Simulation summary

Crystal & Space group & Case & Theory & Remark & a$_{iso}$(²⁷Al) [MHz] & ²⁷Al dipolar hyperfine coupling b (A$_∥$ = a$_{iso}$ + 2b) [MHz] \\
\hline
alpha-Al2O3 & R-3c & F on O's site next to a vacancy of Al, charge 0, spin 1, about C1 symmetry, nucleus: Al with 6 O at 1.82 to 1.99 Å, 1.93 Å from the atom with the most spin & PBEsol on HSE06 geometries & the isotropic part lacks core polarization & -9.05 & 0.48 \\
wurtzite AlN & P6$_3$mc & N-on-Al antisite defect ($\mathrm{N_{Al}}$), charge +3, spin 1/2, about Cs symmetry, nucleus: Al with 4 N at 1.86 to 1.89 Å, 1.88 Å from the atom with the most spin, mean of 2 alike & DD-PBE0 on HSE06 geometries & the isotropic part lacks core polarization & -29.6 & 1.33 \\